First-principles data

CaPb₂O₂Br₂ in C2/m, no. 12 was studied in r²SCAN+rVV10, where its elastic tensor component C11 equals 82.1 GPa, its elastic tensor component C12 equals 25.5 GPa, its elastic tensor component C13 equals 12.1 GPa, its elastic tensor component C22 equals 65.7 GPa, its elastic tensor component C23 equals 19.3 GPa and its elastic tensor component C33 equals 38.9 GPa. Na₃B₃O₅(OH)₂ in Pnma, no. 62 was studied in r²SCAN, where its elastic tensor component C11 equals 114 GPa, its elastic tensor component C12 equals 29.9 GPa, its elastic tensor component C13 equals 56.5 GPa, its elastic tensor component C22 equals 78.3 GPa, its elastic tensor component C23 equals 23.0 GPa and its elastic tensor component C33 equals 114 GPa. Within r²SCAN+rVV10, Ba₃PtAs₄ in Immm, no. 71 is found to have an elastic tensor component C44 of 32.7 GPa, an elastic tensor component C55 of 16.4 GPa and an elastic tensor component C66 of 18.9 GPa. Within r²SCAN, LaWON₂ in P2₁/c, no. 14 is found to have an elastic tensor component C11 of 347 GPa, an elastic tensor component C12 of 183 GPa, an elastic tensor component C13 of 155 GPa, an elastic tensor component C22 of 409 GPa, an elastic tensor component C23 of 143 GPa and an elastic tensor component C33 of 335 GPa. Within r²SCAN, La₄Y₃In₄ in Immm, no. 71 is found to have an elastic tensor component C11 of 68.0 GPa, an elastic tensor component C12 of 27.3 GPa, an elastic tensor component C13 of 31.3 GPa, an elastic tensor component C22 of 88.2 GPa, an elastic tensor component C23 of 32.6 GPa and an elastic tensor component C33 of 103 GPa. CsCdAuS₂ in Cmme, no. 67 was studied in r²SCAN+rVV10, where its elastic tensor component C44 equals 18.3 GPa, its elastic tensor component C55 equals 11.4 GPa and its elastic tensor component C66 equals 5.2 GPa. Mn₂Ga₂Ge in C2/m, no. 12 was studied in r²SCAN, where its elastic tensor component C46 equals -7.8 GPa. Within r²SCAN+U, BaSrCoO₄ in P2₁/m, no. 11 is found to have an elastic tensor component C11 of 97.5 GPa, an elastic tensor component C12 of 29.8 GPa, an elastic tensor component C13 of 54.5 GPa, an elastic tensor component C22 of 70.7 GPa, an elastic tensor component C23 of 38.8 GPa and an elastic tensor component C33 of 139 GPa. Ni4PdAlP in P4/mmm was studied in r²SCAN, where its elastic tensor component C11 equals 302 GPa, its elastic tensor component C12 equals 169 GPa, its elastic tensor component C13 equals 136 GPa, its elastic tensor component C33 equals 328 GPa, its elastic tensor component C44 equals 104 GPa and its elastic tensor component C66 equals 123 GPa. Sr₆Y₂Al₄O₁₅ in C2, no. 5 was studied in r²SCAN, where its elastic tensor component C44 equals 55.5 GPa, its elastic tensor component C55 equals 67.6 GPa, its elastic tensor component C66 equals 54.5 GPa, its elastic tensor component C15 equals -5.6 GPa, its elastic tensor component C25 equals 3.8 GPa and its elastic tensor component C35 equals -2.4 GPa. Within r²SCAN+rVV10, LiC12 in P6/mmm is found to have an elastic tensor component C11 of 1047 GPa, an elastic tensor component C12 of 170 GPa, an elastic tensor component C13 of -6.8 GPa, an elastic tensor component C33 of 70.0 GPa and an elastic tensor component C44 of 3.9 GPa. C₁₄H₁₂O₈S₄ in P1̄, no. 2 was studied in r²SCAN+rVV10, where its elastic tensor component C11 equals 33.2 GPa, its elastic tensor component C12 equals 13.0 GPa, its elastic tensor component C13 equals 9.8 GPa, its elastic tensor component C22 equals 17.0 GPa, its elastic tensor component C23 equals 7.6 GPa and its elastic tensor component C33 equals 25.5 GPa. Within r²SCAN, Th(HSO₄)₂(SO₄) in P1̄, no. 2 is found to have an elastic tensor component C45 of -3.1 GPa, an elastic tensor component C46 of -3.2 GPa and an elastic tensor component C56 of 1.5 GPa. Na₂AgInF₆ in R3, no. 146 was studied in r²SCAN, where its elastic tensor component C11 equals 74.3 GPa, its elastic tensor component C12 equals 47.0 GPa, its elastic tensor component C13 equals 35.8 GPa, its elastic tensor component C33 equals 52.9 GPa, its elastic tensor component C44 equals 14.4 GPa and its elastic tensor component C14 equals 0.7 GPa. Ba2MoO5 in Pna21 was studied in r²SCAN, where its elastic tensor component C11 equals 95.8 GPa, its elastic tensor component C12 equals 60.2 GPa, its elastic tensor component C13 equals 20.0 GPa, its elastic tensor component C22 equals 157 GPa, its elastic tensor component C23 equals 61.9 GPa and its elastic tensor component C33 equals 119 GPa. Zr₃PdO in Cmcm, no. 63 was studied in r²SCAN, where its elastic tensor component C11 equals 273 GPa, its elastic tensor component C12 equals 116 GPa, its elastic tensor component C13 equals 108 GPa, its elastic tensor component C22 equals 242 GPa, its elastic tensor component C23 equals 108 GPa and its elastic tensor component C33 equals 262 GPa.